Computed values

Task: estimate the r2SCAN ΔSCF on r2SCAN+rVV10 geometries result for a Si atom (in C3H9OSi; bonded to O and 2 C, and to O of the surface) of reacted SiMe3(OMe) (split into C3H9OSi (on Al and O) and CH3 (on Al)) on clean (0001) face of Al₂O₃ in the alpha phase (areal coverage of 0.73 per square nanometer) (remark: not checked against measurements; other products may be lower).
Answer: core-level Si 2p3/2 binding-energy shift (relative to Si bonded to O and 3 C in gaseous SiMe3(OMe)) 0.92 eV, initial-state part of the Si 2p3/2 shift (relative to Si bonded to O and 3 C in gaseous SiMe3(OMe)) 1.81 eV and final-state (screening) part of the Si 2p3/2 shift (relative to Si bonded to O and 3 C in gaseous SiMe3(OMe)) -0.89 eV